Simulation summary

Crystal; Functional; Empirical Vickers hardness estimate [GPa]; Longitudinal acoustic velocity (polycrystalline average) [km s⁻¹]; Isotropic aggregate V_S [km s⁻¹]; Elastic Debye temperature θ_D [K]; experimental value
cubic gallium phosphide; PET-OMat-S+D3(BJ) (machine-learned potential); 7.732; 6.024; 3.515; 426.4; Knoop hardness = 950 kgf/mm² (zinc-blende), longitudinal speed of sound = 6.32 km/s (298 K), transverse speed of sound = 3.75 km/s, Debye temperature = 460 K (zincblende, 300 K)